Calculated properties

Compound, Symmetry, Case, Functional, Band gap of the HSE06 run from which G0W0 starts [eV]
MgNi₂O₄, I4₁/amd, start: HSE06, DFT (HSE06), 1.80
Tl₂CoMnO₆, P2₁/c, start: HSE06, DFT (HSE06), 1.16